Simulation summary

1. NbPt2Pd6(001) surface (C2/m), 11.8 Å film: PET-OMat-S (machine-learned potential) surface energy 1.45 J/m²